| formula | symmetry | system | method | remark | substitution energy E_sub [eV] |
|---|---|---|---|---|---|
| Ta3NbC4 | Cmmm | Pb substituting for Ta (site 2 of 2), 1 in 12 | DFT (PBEsol) | - | 8.0 |
| C16 Al2Cu | - | Ga_Al, 1/16 substitution | DFT (PBE) | - | 0.2 |
| SnSi5C6 | P3m1, trigonal | B_C (site 2 of 6), 1/24 substitution | DFT (PBE) | doubtful: it includes the strain energy of another functional's geometry | 1.6 |
| ordered PbS0.5Te0.5 | R-3m, rhombohedral | Cl_S, 1/7 substitution | DFT (PBEsol) | - | -0.6 |
| BiTaN2S | P-6m2 | Cd substituting for Bi, 1 in 6 | DFT (LDA) | doubtful: it includes the strain energy of another functional's geometry | -0.2 |
| InCuGa2O4 | P-6m2, hexagonal | Al_Ga, 1/8 substitution | MACE-MPA-0 (machine-learned potential) | - | -2.7 |
| GaAl5As6 | Pmm2 | P substituting for As (site 1 of 4), 1 in 12 | PET-OMAD-S (machine-learned potential) | - | -0.2 |
| ordered Mg0.5Hg0.5S | R3m, rhombohedral | As_S (next to 1 Hg and 3 Mg), 1/14 substitution | DFT (LDA) | doubtful: it includes the strain energy of another functional's geometry | 3.2 |
| KMn2As2 | I4/mmm | Cu substituting for Mn, 1 in 10 | DFT (r2SCAN) | doubtful: it includes the strain energy of another functional's geometry | 0.7 |
| GeSi3O8 | C2 | Ga substituting for Si (site 1 of 2), 1 in 12 | optB88-vdW | doubtful: it includes the strain energy of another functional's geometry | 5.3 |
| CaNi4PbSi2 | P-6m2 | Pt substituting for Ni (7-fold site), 1 in 16 | DFT (PBEsol) | - | -0.4 |
| ordered Si0.5Ge0.5 | P-6m2, hexagonal | Al_Si (next to 4 Si), 1/36 substitution | revPBE | doubtful: it includes the strain energy of another functional's geometry | 0.2 |
| TiCoNiSi6 | P3m1 | Cu substituting for Co, 1 in 4 | PET-OMat-S (machine-learned potential) | - | 1.8 |
| NbCu | P63/mmc, hexagonal | Sc_Nb, 1/16 substitution | PET-MAD-S 1.6 (machine-learned potential) | doubtful: it relaxed to a cell whose proportions differ from the given one's by over 8% | -1.1 |
| Au5Sn | R32 | Al substituting for Sn, 1 in 4 | PET-OMAD-S (machine-learned potential) | - | -0.7 |
| anatase HfO2 | I41/amd | Nb substituting for Hf, under -0.5% of biaxial strain in the (001) plane, 1 in 10 | TPSS | doubtful: it includes the strain energy of another functional's geometry | 3.8 |
| CoNi3Al4 | P4/mmm, tetragonal | Rh_Co, 1/4 substitution | PET-OMat-S (machine-learned potential) | - | -0.8 |
| HfNbSnS6 | P3m1 | P substituting for S (site 5 of 6), 1 in 24 | DFT (LDA) | doubtful: it includes the strain energy of another functional's geometry | 1.5 |
| ordered Mg0.25Zn0.75O | P3m1, trigonal | Ga_Zn (site 2 of 3), biaxial ε∥ = -2% on (0001), doping level 1/12 | DFT (PBEsol) | - | -0.2 |
| InGa3As4 | Cm | P substituting for As (site 1 of 8), 1 in 24 | SevenNet-l3i5+D3(BJ) (machine-learned potential) | - | -0.1 |
| Hf2S | P63/mmc, hexagonal | Cl_S, 1/8 substitution | DFT (PBE) | - | 1.8 |
| TaMoCN | R3m, rhombohedral | B_C, 1/7 substitution | DFT (PBEsol) | - | -0.2 |
| ordered Ba0.75Sr0.25S | Pm-3m, cubic | Mg_Sr, 1/4 substitution | DFT (PBE) | doubtful | 2.3 |
| ordered W0.5Mo0.5O3 | Cmcm, orthorhombic | Ta_W, 1/4 substitution | PET-MAD-S 1.6 (machine-learned potential) | - | -0.8 |